Q: What does harmonic transition-state theory on r²SCAN+rVV10//rev-vdW-DF2 give for SiF<sub>2</sub>I(ads) → SiF<sub>2</sub>(ads) + I(ads) on Si-terminated NbSi<sub>2</sub>(10-12) (remark: the same calculation in rev-vdW-DF2 missed its lab check on barriers)?
A: The log10 of the forward rate constant in s⁻¹ at 200 °C is 11.4, the log10 of the forward rate constant in s⁻¹ at 300 °C is 11.7, the log10 of the forward rate constant in s⁻¹ at 400 °C is 11.8 and the log10 of the reverse rate constant in s⁻¹ at 300 °C, per site at unit coverages is 7.6.

Q: What does harmonic transition-state theory on RPBE//rev-vdW-DF2 give for the surface reaction CH<sub>3</sub>CH<sub>2</sub>CHCH<sub>2</sub>_ads → CH<sub>3</sub>CHCHCH<sub>2</sub>_ads + H_ads on single-crystal Ru(10-11)?
A: The log10 of the forward rate constant in s⁻¹ at 200 °C is 11.6, the log10 of the forward rate constant in s⁻¹ at 300 °C is 11.9, the log10 of the forward rate constant in s⁻¹ at 400 °C is 12.1, the log10 of the reverse rate constant in s⁻¹ at 300 °C, per site at unit coverages is 7.8 and the log10 γ at 300 °C, γ = reaction probability per gas-surface collision is -1.8.

Q: What does harmonic transition-state theory on RPBE//rev-vdW-DF2 give for the reaction Ir(Me-amd)(CO)* → Ir(CO)* + Me-amd* on Al/Ir-terminated IrAl(110) (Me-amd: N,N'-dimethylacetamidinate)?
A: The log10 of the forward rate constant in s⁻¹ at 200 °C is 8.1, the log10 of the forward rate constant in s⁻¹ at 300 °C is 9.0, the log10 of the forward rate constant in s⁻¹ at 400 °C is 9.6 and the log10 of the reverse rate constant in s⁻¹ at 300 °C, per site at unit coverages is 10.1.

Q: What does harmonic transition-state theory on rev-vdW-DF2 give for the reaction ScCl* → Sc* + Cl* on Sc/Si-terminated ScSi(010) (axes c < a < b) (remark: this method missed its lab check on barriers; the program warned about an electronic state)?
A: The log10 of the forward rate constant in s⁻¹ at 200 °C is 4.8, the log10 of the forward rate constant in s⁻¹ at 300 °C is 6.1, the log10 of the forward rate constant in s⁻¹ at 400 °C is 7.1 and the log10 of the reverse rate constant in s⁻¹ at 300 °C, per site at unit coverages is 11.2.

Q: What does harmonic transition-state theory on RPBE//rev-vdW-DF2 give for SiH<sub>2</sub>SiH<sub>2</sub>* decomposition to 2 SiH<sub>2</sub>* over Si-terminated IrSi(011) in the b < a < c axis convention (remark: an adsorbate has partly split; a pose with a barely broken bond is lower)?
A: The log10 of the forward rate constant in s⁻¹ at 200 °C is 7.3, the log10 of the forward rate constant in s⁻¹ at 300 °C is 8.3 and the log10 of the forward rate constant in s⁻¹ at 400 °C is 8.9.

Task: estimate the harmonic transition-state theory on RPBE//rev-vdW-DF2 result for the reaction H2* → 2 H* on Al-terminated θ-CuAl2(001) precovered with 8.2 CH3 per nm² (slab cell with a surface area of 1.46 nm²) (remark: the surface itself rearranges).
Answer: log10 of the forward rate constant in s⁻¹ at 200 °C -1.0, log10 of the forward rate constant in s⁻¹ at 300 °C 0.8, log10 of the forward rate constant in s⁻¹ at 400 °C 2.1, log10 of the reverse rate constant in s⁻¹ at 300 °C, per site at unit coverages 3.7 and base-10 logarithm of the reaction probability per incident gas molecule at 300 °C, if not blocked by the layer -11.5

Q: What does harmonic transition-state theory on optB88-vdW//rev-vdW-DF2 give for SiH<sub>2</sub>Cl<sub>2</sub>(ads) → SiHCl<sub>2</sub>(ads) + H(ads) on Si-terminated PtSi(011) (axes b < a < c) (remark: the same calculation in rev-vdW-DF2 missed its lab check on barriers)?
A: The log10 of the forward rate constant in s⁻¹ at 200 °C is 8.5, the log10 of the forward rate constant in s⁻¹ at 300 °C is 9.1, the log10 of the forward rate constant in s⁻¹ at 400 °C is 9.5, the log10 of the reverse rate constant in s⁻¹ at 300 °C, per site at unit coverages is -1.1 and the log10 γ at 300 °C, γ = reaction probability per gas-surface collision is -2.9.

Q: What does harmonic transition-state theory on r²SCAN+rVV10//rev-vdW-DF2 give for the reaction MoH2Cp2* → MoH2(cyclo[CCHCHCHCH])(Cp)* + H* on Mo(110) precovered with 1.7 (Cp) per nm² (1.75 nm² cell) (remark: the same calculation in rev-vdW-DF2 missed its lab check on clean surfaces' barriers; may be too fast, as any rise to the separated fragments isn't counted)?
A: The log10 of the forward rate constant in s⁻¹ at 200 °C is 3.7, the log10 of the forward rate constant in s⁻¹ at 300 °C is 5.3, the log10 of the forward rate constant in s⁻¹ at 400 °C is 6.5 and the base-10 logarithm of the reaction probability per incident gas molecule at 300 °C, if not blocked by the layer is 0.0.

Q: What does harmonic transition-state theory on r²SCAN+rVV10//rev-vdW-DF2 give for the surface reaction NH<sub>2</sub>CH<sub>2</sub>CH<sub>2</sub>NH_ads → NH<sub>2</sub>CH<sub>2</sub>CH<sub>2</sub>N_ads + H_ads on NiAl(110), Al/Ni termination (remark: the same calculation in rev-vdW-DF2 missed its lab check on barriers)?
A: The log10 of the forward rate constant in s⁻¹ at 200 °C is 4.0, the log10 of the forward rate constant in s⁻¹ at 300 °C is 5.7, the log10 of the forward rate constant in s⁻¹ at 400 °C is 6.8 and the log10 of the reverse rate constant in s⁻¹ at 300 °C, per site at unit coverages is 1.5.

Task: estimate the harmonic transition-state theory on r²SCAN+rVV10//rev-vdW-DF2 result for the surface reaction Ta(NH<sub>3</sub>)I(a) → Ta(NH<sub>2</sub>)I(a) + H(a) on the N termination of ε-TaN(10-11) (remark: the same calculation in rev-vdW-DF2 missed its lab check on barriers; the barrier may be too low, as DFT didn't follow the whole path).
Answer: log10 of the forward rate constant in s⁻¹ at 200 °C 7.5, log10 of the forward rate constant in s⁻¹ at 300 °C 8.4, log10 of the forward rate constant in s⁻¹ at 400 °C 9.0 and log10 of the reverse rate constant in s⁻¹ at 300 °C, per site at unit coverages -5.0

Q: What does harmonic transition-state theory on RPBE//rev-vdW-DF2 give for the surface reaction CH<sub>2</sub>CNHCH<sub>2</sub>_ads → CH<sub>2</sub>CNHCH_ads + H_ads on single-crystal Rh(111)?
A: The log10 of the forward rate constant in s⁻¹ at 200 °C is 8.1, the log10 of the forward rate constant in s⁻¹ at 300 °C is 9.0, the log10 of the forward rate constant in s⁻¹ at 400 °C is 9.7 and the log10 of the reverse rate constant in s⁻¹ at 300 °C, per site at unit coverages is 7.4.

Q: What does harmonic transition-state theory on r²SCAN+rVV10//rev-vdW-DF2 give for the surface reaction MoO(OH)Br<sub>2</sub>* + H* → MoOBr<sub>2</sub>* + H<sub>2</sub>O* on the Si-terminated (112) surface of tetragonal MoSi<sub>2</sub> (remark: the same calculation in rev-vdW-DF2 missed its lab check on barriers; the surface itself rearranges; only an estimate, as no saddle converged; further bonds break past the saddle)?
A: The 200 °C forward rate constant per site at unit coverages, log10(k/s⁻¹) is 3.7, the 300 °C forward rate constant per site at unit coverages, log10(k/s⁻¹) is 5.5, the 400 °C forward rate constant per site at unit coverages, log10(k/s⁻¹) is 6.7 and the log10 of the reverse rate constant in s⁻¹ at 300 °C, per site at unit coverages is 11.3.

Q: What does harmonic transition-state theory on rev-vdW-DF2 give for the reaction HfCl4* + Si* → HfCl3* + SiCl* on Si-terminated HfSi(210) (axes b < c < a) (remark: this method missed its lab check on barriers; the barrier may be too low, as DFT didn't follow the whole path)?
A: The 200 °C forward rate constant per site at unit coverages, log10(k/s⁻¹) is -3.3, the 300 °C forward rate constant per site at unit coverages, log10(k/s⁻¹) is -0.5, the 400 °C forward rate constant per site at unit coverages, log10(k/s⁻¹) is 1.4 and the log10 of the reverse rate constant in s⁻¹ at 300 °C, per site at unit coverages is 3.7.

Q: What does harmonic transition-state theory on r²SCAN+rVV10//rev-vdW-DF2 give for the surface reaction CHCHCHCO_ads → CHCHCHC_ads + O_ads on single-crystal Cu(111) (remark: the same calculation in rev-vdW-DF2 missed its lab check on barriers)?
A: The log10 of the forward rate constant in s⁻¹ at 200 °C is -2.4, the log10 of the forward rate constant in s⁻¹ at 300 °C is 0.2, the log10 of the forward rate constant in s⁻¹ at 400 °C is 2.1 and the log10 of the reverse rate constant in s⁻¹ at 300 °C, per site at unit coverages is 5.2.

Q: What does harmonic transition-state theory on r²SCAN+rVV10//rev-vdW-DF2 give for the reaction Mo((CH3)3CNH)(NH2)* → Mo((CH3)3CN)(NH2)* + H* on Mo/N-terminated β-Mo2N(001) (remark: the same calculation in rev-vdW-DF2 missed its lab check on barriers; the program warned about an electronic state; the barrier may be too low, as DFT didn't follow the whole path)?
A: The log10 of the forward rate constant in s⁻¹ at 200 °C is 4.9, the log10 of the forward rate constant in s⁻¹ at 300 °C is 6.4, the log10 of the forward rate constant in s⁻¹ at 400 °C is 7.5 and the log10 of the reverse rate constant in s⁻¹ at 300 °C, per site at unit coverages is -0.2.

Q: What does harmonic transition-state theory on r²SCAN+rVV10//rev-vdW-DF2 give for CH<sub>3</sub>CHNCH<sub>3</sub>(ads) → CH<sub>3</sub>CNCH<sub>3</sub>(ads) + H(ads) on Al-terminated RuAl(100) (remark: the same calculation in rev-vdW-DF2 missed its lab check on barriers)?
A: The log10 of the forward rate constant in s⁻¹ at 200 °C is 9.5, the log10 of the forward rate constant in s⁻¹ at 300 °C is 10.2, the log10 of the forward rate constant in s⁻¹ at 400 °C is 10.7, the log10 of the reverse rate constant in s⁻¹ at 300 °C, per site at unit coverages is 8.7 and the log10 γ at 300 °C, γ = reaction probability per gas-surface collision is 0.0.